A Ga atom (neighbours O at 1.81, 1.86 and 1.88 Å; H at 1.58 Å; nearest metal Ga at 3.17 Å; 1.58 Å from the defect) at an O vacancy holding one H (charge +1; as H on metal; the missing O was bonded to 1 In, 1 Ga and 1 Zn; nearest metals Ga at 1.8 Å, Zn at 2.1 Å, In at 2.4 Å, Zn at 3.0 Å and Ga at 3.5 Å) in a-InGaZnO₄ was studied in HSE06 on r2SCAN geometries (remark: such values missed their lab check; a learned potential made the glass; includes a lasting rearrangement of the glass), where its quadrupole coupling C_Q of ⁷¹Ga equals -12.9 MHz and its field-gradient asymmetry η equals 0.63.